According to SevenNet-0+D3(BJ) (machine-learned potential), K3RbAl4As4O2 (space group P1) has a bulk modulus K of 29 GPa.

According to PET-MAD-S 1.6 (machine-learned potential), HfZrRe4 (space group P63mc) has a bulk modulus K of 159 GPa.

At the r²SCAN level, VPO5 (space group P4/nmm) shows a bulk modulus K of 69 GPa.

According to PET-OMat-S (machine-learned potential), monoclinic Pt3PdCoNiSi6 (space group Pm) has a bulk modulus K of 173 GPa.

At the GGA-PBEsol level, tetragonal Zr6AuAg (space group I4/mmm) shows a bulk modulus K of 115 GPa.

At the EAM (force field) level, tetragonal CoPtCu2 (space group I4/mmm) shows a bulk modulus K of 178 GPa.

According to MACE-MPA-0 (machine-learned potential), tetragonal Ta2CoNi5Al4 (space group I4/mmm) has a bulk modulus K of 180 GPa.

At the vdW-DF3-opt2 level, tetragonal SiS2 shows a bulk modulus K of 31 GPa.

At the GGA-PBEsol level, trigonal HfPd3Al2 (space group P-3m1) shows a bulk modulus K of 169 GPa.

At the MACE-MPA-0 (machine-learned potential) level, rhombohedral Ag2PbSnCl6 (space group R3) shows a bulk modulus K of 21 GPa.

According to GGA-PBEsol, orthorhombic Mg5ZnGa6 (space group Immm) has a bulk modulus K of 54 GPa.

At the r²SCAN level, Hf3TiS8 (space group R-3m) shows a bulk modulus K of 50 GPa.

At the r2SCAN+D3(BJ) level, monoclinic PtNb2S4Se2 (space group C2/m) shows a bulk modulus K of 46 GPa.

At the GGA-PBEsol level, rhombohedral Pb3Sn2STe4 (space group R3m) shows a bulk modulus K of 48 GPa.

According to GGA-PBEsol, orthorhombic IrPdGe2 (space group Pmn21) has a bulk modulus K of 176 GPa.

According to MACE-MPA-0 (machine-learned potential), tetragonal Ti2CoPd (space group P4/mmm) has a bulk modulus K of 133 GPa.

At the PET-OMat-S (machine-learned potential) level, orthorhombic Ga2Al2PSb3 (space group Pmm2) shows a bulk modulus K of 52 GPa.

At the r2SCAN+D3(BJ) level, triclinic Zr2I2BrCl (space group P1) shows a bulk modulus K of 25 GPa.

According to GGA-PBEsol, trigonal MgCd3Se3Te (space group P3m1) has a bulk modulus K of 47 GPa.

According to MACE-MPA-0+D3(BJ) (machine-learned potential), K4Si2As3P (space group Cm) has a bulk modulus K of 33 GPa.

According to GGA-PBEsol, orthorhombic Mg3Hf2TiPd6 (space group Cmmm) has a bulk modulus K of 100 GPa.

According to EAM (force field), tetragonal Co2PdNi (space group I-4m2) has a bulk modulus K of 167 GPa.

According to MACE-MPA-0 (machine-learned potential), monoclinic Ru5NiPt2 (space group C2/m) has a bulk modulus K of 303 GPa.

According to GGA-PBEsol, monoclinic Cs3RbPd2Se4 (space group Cm) has a bulk modulus K of 29 GPa.